amorphous 71.7SiO2-19.6ZnO-8.7Al2O3 (mol%) / r2SCAN+rVV10 (remark: a learned potential made the glass; this method failed its lab check; its conductivities tend to be low) / Allen–Feldman κ at 600 K: 1.05 W/mK